DFT results

| compound | symmetry | system | method | remark | result |
|---|---|---|---|---|---|
| trigonal Nb5Zr4 | P-3m1, #164 | - | r2SCAN+SOC | - | density of states within about 0.2 eV of the Fermi energy 1.203 states/eV per atom |
| tetragonal FeZn4Zr5 | P4/mmm, #123 | - | LDA | - | density of states within about 0.2 eV of the Fermi energy 0.495 states/eV per atom; spin polarization P close to the Fermi level 10.87 %; Hill-averaged shear modulus G_H 24.89 GPa; VRH Young's modulus 70.31 GPa; C11 180.2 GPa; C12 112.1 GPa |
| tetragonal As2Cd6Sr | P4/mmm, #123 | at 3 GPa | r²SCAN | doubtful | density of states within about 0.2 eV of the Fermi energy 0.373 states/eV per atom |
| tetragonal Pd2Ti | I4/mmm, #139 | -3% [100] uniaxial strain | r²SCAN | - | density of states within about 0.2 eV of the Fermi energy 0.535 states/eV per atom; avg. Fermi velocity v_F 3.816 10⁵ m/s; E_strained − E_unstrained -4.079 meV/atom; axial stress under uniaxial loading (tensile positive) 1.131 GPa |